First-principles data

a mean-field microkinetic model on optB88-vdW//rev-vdW-DF2 (worse than guessing on published processes) predicts that Mo growth on the Mo(110) surface by thermal ALD with HMoCp(CO)3/O3 cycles (doses: 10 Pa for 2 s then 100 Pa for 10 s, with 5 s purges) (remark: this model missed its lab check; the model has no sink for the precursor's carbon, so any that stays limits growth; saturation is unsure, as dense layers rebuild the surface; no growth of Mo, with solid MoO2 favoured; that may be false, as this functional puts deposition too far uphill) has a net Mo growth per cycle (100 °C) of 0.00 atoms/nm² and a net Mo growth per cycle (200 °C) of 0.00 atoms/nm².